Calculations on the gas-phase reaction Nb(CH3)3Cl2 → Nb(CH2)(CH3)Cl2 + CH4 with r2SCAN+rVV10//PBE0-D3(BJ) (remark: the same calculation in ωB97M-V missed its lab check on main-group barriers) yield a ΔH‡_298 (single step) of 140.1 kJ/mol.